* amorphous SiO2 with 4.1 OH per nm², reaction O-H* + Ni(dmap)2 → O-Ni(dmap)* + Hdmap (Ni(dmap)2 = bis(1-dimethylamino-2-propoxo)nickel), 1.45 nm² cell, gas at 10 Pa: transition-state theory on rev-vdW-DF2//r²SCAN+rVV10 (remark: this method missed its lab check on sticking probabilities; a spin crossing wasn't calculated; a structure isn't fully relaxed; an unconfirmed saddle; its electronic state is in doubt; one patch of a glass that a learned potential made; the path was followed in a higher electronic state; the slab has a lower form; with estimated vibrations) lg(r_net / s⁻¹) per site, competing pathways excluded, T = 150 °C -1.5, lg(r_net / s⁻¹) per site, competing pathways excluded, T = 250 °C 2.6, lg(r_net / s⁻¹) per site, competing pathways excluded, T = 350 °C 3.9, lg(r_net / s⁻¹) per site, competing pathways excluded, T = 450 °C 3.2
* a-Si3N4 with an areal density of 4.3 per nm² for NH2 and 4.3 per nm² for NH, reaction N-H* + Cu(dmap)2 → N-Cu(dmap)* + Hdmap (Cu(dmap)2 = bis(1-dimethylamino-2-propoxo)copper), 2.33 nm² surface unit cell, gas-phase pressure of 10 Pa: transition-state theory on ωB97M-V//r²SCAN+rVV10 (remark: r2SCAN+rVV10 missed its lab check on sticking probabilities; its edge-sharing tetrahedra may be unusually reactive; one patch of a glass that a learned potential made; the slab has a lower form) lg(r_net / s⁻¹) per site, competing pathways excluded, T = 150 °C 1.8, lg(r_net / s⁻¹) per site, competing pathways excluded, T = 250 °C 3.2, lg(r_net / s⁻¹) per site, competing pathways excluded, T = 350 °C 2.6, lg(r_net / s⁻¹) per site, competing pathways excluded, T = 450 °C 1.9